HfZrZn2Ga4 (I4/mmm, tetragonal); LAK; near-Fermi-level density of states (DOS, window half-width ≈ 0.2 eV): 0.224 states/eV per atom
WGe2 (I4/mmm, tetragonal), (110) plane strained biaxially by -1.2%; optB88-vdW; near-Fermi-level density of states (DOS, window half-width ≈ 0.2 eV): 0.306 states/eV per atom; average electron speed at the Fermi level: 4.445 10⁵ m/s; elastic strain energy: 5.255 meV per atom; average in-plane stress (tensile positive): -4.732 GPa
Dy2FeRu3Si4 (C222, orthorhombic); TASK; near-Fermi-level density of states (DOS, window half-width ≈ 0.2 eV): 1.317 states/eV per atom; DOS spin polarization near EF: -69.91 %; largest atomic spin magnetic moment: 4.693 Bohr magnetons
In2Al2NAs3 (Pmm2, orthorhombic), +2% uniaxial strain parallel to [001]; r²SCAN; near-Fermi-level density of states (DOS, window half-width ≈ 0.2 eV): 0.022 states/eV per atom; elastic strain energy: 1.607 meV per atom; uniaxial stress (tension positive): 1.284 GPa
MgTaAu6 (P4/mmm); r²SCAN; near-Fermi-level density of states (DOS, window half-width ≈ 0.2 eV): 0.559 states/eV per atom; shear modulus (VRH average): 24.01 GPa; modulus of elasticity (Hill average): 68.23 GPa; c11: 161.3 GPa; c12: 136.1 GPa; c13: 133.5 GPa
Pb2CuWO6 (Fm-3m), on the lattice of Pb2MnWO6; r²SCAN; near-Fermi-level density of states (DOS, window half-width ≈ 0.2 eV): 0.219 states/eV per atom; DOS spin polarization near EF: -100 %; largest atomic spin magnetic moment: 0.677 Bohr magnetons
ScHgIn2 (P4/mmm, tetragonal); BLYP; near-Fermi-level density of states (DOS, window half-width ≈ 0.2 eV): 0.404 states/eV per atom; average electron speed at the Fermi level: 7.131 10⁵ m/s
NbHf2SiC4 (P3m1); LDA; near-Fermi-level density of states (DOS, window half-width ≈ 0.2 eV): 0.412 states/eV per atom
CeSeF (P4/nmm, tetragonal), at the lattice parameters of CeSF; vdW-DF2; near-Fermi-level density of states (DOS, window half-width ≈ 0.2 eV): 1.791 states/eV per atom; DOS spin polarization near EF: 99.75 %; largest atomic spin magnetic moment: 0.978 Bohr magnetons
ReSeTe, sheet; r²SCAN; near-Fermi-level density of states (DOS, window half-width ≈ 0.2 eV): 0.668 states/eV per atom
Hf3Te2 (I4/mmm, tetragonal), +2.25% strain along [100], no Poisson relaxation; rVV10; near-Fermi-level density of states (DOS, window half-width ≈ 0.2 eV): 0.562 states/eV per atom; elastic strain energy: 4.902 meV per atom; uniaxial stress (tension positive): 2.836 GPa
Sn2SeTe (P4/mmm), on the lattice of Ge2SeTe; MVS; near-Fermi-level density of states (DOS, window half-width ≈ 0.2 eV): 0.143 states/eV per atom